First-principles data

| Compound | Symmetry | System | Functional | Remark | Result | observed |
|---|---|---|---|---|---|---|
| Hg2Pb2S3Se | R3m, #160 | - | PBEsol+D3 | doubtful: the gap is so narrow that the bands may be crossed or inverted | calculated min. direct gap 0.243 eV | - |
| GaSc3Ca2B4O14 | R3, #146 | at the lattice parameters of Ca2Al3GaB4O14 | r²SCAN | - | calculated min. direct gap 5.508 eV | - |
| BaB6 | Pm-3m, #221 | - | HSE | - | calculated min. direct gap 0.391 eV; Hill shear modulus 139.3 GPa; aggregate Young's modulus Y (VRH) 319.9 GPa; C11 404.5 GPa; C12 25.26 GPa; C44 113.1 GPa | Young's modulus = 385.4 GPa (293 K) |
| Zn2PbSrO2S2 | P3m1, #156 | - | DD-r2SCANH | - | calculated min. direct gap 3.825 eV; median optical transition energy 7.509 eV | - |
| C14H10 | P21 | at 3 GPa | HSE06+D3(BJ) | - | calculated min. direct gap 3.360 eV | - |
| Ga2In2Te3Se3 | Cm, #8 | - | PBE0 | - | calculated min. direct gap 1.680 eV | - |
| ZrHf2PtS8 | P3m1 | - | r²SCAN | - | calculated min. direct gap 1.496 eV | - |
| Mo2W2SeTe7 | P3m1, #156 | - | HSE | - | calculated min. direct gap 0.920 eV | - |